pristine ruthenium (0001) substrate, intact adsorbed GaCl3, coverage 0.99 per nm²
functional: r²SCAN on r²SCAN+rVV10 geometries
remark: at best metastable, as a reacted form is lower
work function with the adsorbate: 4.98 eV